Simulation summary

| Compound | Symmetry | Theory | Result |
|---|---|---|---|
| Ni3MnNb2 | P63/mmc, No. 194 | r2SCAN with spin–orbit coupling | local orbital moment on Mn for spin quantisation along the c axis 0.004 μB; local orbital moment on Ni for spin quantisation along the c axis 0.017 μB; orbital moment of Nb for a-axis magnetisation -0.003 μB; orbital moment of Mn for a-axis magnetisation 0.015 μB; orbital moment of Ni for a-axis magnetisation 0.009 μB |
| ordered Cs0.5Rb0.5Po2 | P4/mmm, No. 123 | r2SCAN+rVV10 | T_vis of a 10 nm film 67 % |